DFT results

At the DFT-r2SCAN level, CuAu (space group P-3m1) (on the lattice of PtAu) shows a basal-plane resistivity scaling figure of merit (ρ0λ) of 7.255 10⁻¹⁶ Ω m² and a ρλ along the c-axis of 20.37 10⁻¹⁶ Ω m².
At the RS-DDH level, cubic rubidium zirconium bromide Rb2ZrBr6 (space group Fm-3m, cubic) (fixed Rb2ZrCl6 cell) shows a calculated VBM–CBM gap of 4.47 eV.
At the DFT-r2SCAN level, tetragonal Ti3Fe2Zn intermetallic (space group P4/mmm, tetragonal) shows a mean density of states in a window of roughly ±0.4 eV centred on EF of 0.477 states/eV per atom.
At the DFT-r2SCAN level, rhombohedral barium ruthenium lead oxide BaRuPb2O6 (space group R-3, rhombohedral) (fixed CaRuPb2O6 cell) shows a frequency of the lowest Γ-point optical mode (negative values denote imaginary frequencies) of 63.94 cm-1.
According to DFT-r2SCAN, rhombohedral magnesium cadmium zinc sulfide MgCd2Zn2S5 (space group R3m, rhombohedral) has a cell volume per atom of 22.4 Å^3/atom.
According to PET-MAD-S 1.6 (machine-learned potential), tetragonal titanium gallium carbide Ti6Ga2C (space group P4/mmm, tetragonal) has a ΔHf of -0.56 eV atom⁻¹.
According to DFT-HSE06, cubic MnBa2TeO6 (space group Fm-3m, cubic) (under biaxial strain of +0.75% in the (001) plane) (remark: not the ground state) has a frequency of the lowest Γ-point optical mode (negative values denote imaginary frequencies) of 93.14 cm-1.
According to RPA@r2SCAN, Heusler TiRu2Sn (space group Fm-3m) has a ΔHf of -0.66 eV atom⁻¹.
According to DFT-PBEsol, rhombohedral strontium lanthanum titanium oxide SrLa2TiO6 (space group R-3, rhombohedral) has a bulk modulus B of 104 GPa.
At the DFT-PBEsol level, tetragonal Ag2TeI4 (space group I4/m, tetragonal) (under biaxial strain of -1.6% in the (100) plane) shows a cell volume per atom of 33.8 Å^3/atom.
According to DFT-PBEsol, trigonal strontium tin sulfide SrSn2S3 (space group P-3m1, trigonal) has an elastic stiffness constant C13 of 45.95 GPa, an elastic stiffness constant C33 of 86.80 GPa, an elastic stiffness constant C44 of 47.73 GPa, a VRH Poisson's ratio of 0.272, a speed of sound (longitudinal, polycrystalline) of 4.654 km/s and a transverse wave speed cT in a polycrystalline solid of 2.605 km/s.
According to PET-OMat-S (machine-learned potential), tetragonal calcium nickel palladium silicide CaNiPdSi2 (space group I-4m2, tetragonal) has a cell volume per atom of 16.6 Å^3/atom.
According to PET-OMat-S (machine-learned potential), orthorhombic Hf2Co3Al intermetallic (space group Cmmm, orthorhombic) has a polycrystalline shear modulus in the Voigt-Reuss-Hill approximation of 68.44 GPa, a Hill Young's modulus EH of 178.3 GPa, a VRH Poisson's ratio of 0.303, a speed of sound (longitudinal, polycrystalline) of 4.753 km/s, a transverse wave speed cT in a polycrystalline solid of 2.528 km/s and a Debye temperature (elastic) of 344.9 K.
According to N12, hexagonal tantalum molybdenum nitride Ta5MoN6 (space group P-6, hexagonal) has a ΔHf of -0.93 eV atom⁻¹.
At the DFT-r2SCAN level, rhombohedral AlGa5P2As4 (space group R3, rhombohedral) shows a hole effective mass (harmonic mean over directions) of 0.226 m₀.
At the SCAN level, La2ScCu (space group P4mm) (on the lattice of La2ScAg) shows a mean density of states in a window of roughly ±0.2 eV centred on EF of 1.297 states/eV per atom and a ⟨vF⟩ of 2.585 10⁵ m/s.